rev-vdW-DF2 gives SiH$_{2}$CH$_{3}$ adsorbed on Si-terminated IrSi(011) (axes b < a < c) precovered with 19.1 Ir per nm² (1.57 nm² cell) (remark: an adsorbed state may be short-lived) a nearest surface Ir distance from adsorbate Si of 2.37 Å, a maximum C-H bond length within the adsorbate of 1.11 Å, an intramolecular C–Si bond length of the adsorbed species of 1.89 Å and an intramolecular Si–H bond length of the adsorbed species of 1.50 Å.